Simulation summary

Ca2HfO4 in Pbam, #55 was studied in HSE06, where its calculated minimum direct energy gap equals 5.47 eV.
GeO6Ti2 in P4_2/mnm, #136 was studied in r2SCAN, where its E_f equals -2.79 eV atom⁻¹.
Tl2VO3 in Pnma was studied in r2SCAN+U (remark: the magnetic order is undecided), where its maximum local magnetic moment equals 0.74 Bohr magnetons, its μ0M equals 0.10 T and its energetic preference for ferromagnetism over the lowest-lying alternative ordering equals 0.0 meV per magnetic atom.
Ba3Bi2 in Pnma, #62 was studied in HSE06, where its calculated E_gap equals 0.69 eV.
Within HSE06, GeN4Si2 in P2_1/m, #11 (remark: with a line 82% as strong at 846 cm⁻¹) is found to have a frequency of the most intense IR-active phonon with the HSE06 hybrid functional of 876 cm-1.
Within PBEsol, the (10-11) facet of BaBe4Mg in P6/mmm, #191 is found to have a work function Φ of 3.21 eV.
MoNb2O8 in P2_1/c, #14 was studied in HSE06, on the structure from r2SCAN+rVV10, of the electrons alone, at long wavelengths, where its Δn (HSE06) equals 0.250 and its refractive index n (HSE06) equals 2.576.
Br2Cs2F2Sn in Pnma, #62 was studied in r2SCAN, where its bulk modulus B0 equals 11 GPa.